SnZnSe2 in R-3m was studied in PET-MAD-S 1.6 (machine-learned potential), where its lowest q = 0 optical phonon frequency ν_opt (minus sign if imaginary) equals -62.32 1/cm.
Within DFT (PBEsol), Ba2NbSnO6 in I4/m is found to have a formation energy of -2.62 eV atom⁻¹.
Ni2MnGa in Fm-3m (+1% biaxial strain in the (001) plane, other dimensions held) was studied in PET-OMat-S (machine-learned potential), where its strain energy equals 2.319 meV per atom and its mean biaxial stress (tension positive) equals 2.978 GPa.
Within DFT (PBEsol), nickel monoaluminide (NiAl) in P4/nmm (on the lattice of NiCu) is found to have a (ρλ)_ab of 6.245 10⁻¹⁶ Ω m² and a bulk resistivity × MFP, c direction of 9.881 10⁻¹⁶ Ω m².
TiMoN in I4_1md (+1.6% biaxial strain in the (001) plane, other dimensions held) was studied in DFT (PBE), where its average nearest-neighbor distance equals 2.046 Å, its minimum distance from Ti to its nearest neighbors equals 2.036 Å and its largest Ti–ligand distance in the first coordination shell equals 2.149 Å.
Within PBE0, zincblende copper monobromide (started as I-4m2) is found to have a computed smallest direct gap of 2.370 eV. When it is measured, the band gap is 3.0 eV.
Within PBE+D3, GaB3SbN3 in R3m (remark: doubtful: it includes the strain energy of another functional's geometry) is found to have a formation energy of -0.41 eV atom⁻¹.
Fe2Ni in I4/mmm was studied in DFT (PBE), where its DOS within ~0.2 eV of EF equals 0.804 states/eV per atom, its average Fermi velocity equals 3.584 10⁵ m/s and its highest spin moment of any atom equals 2.542 μB.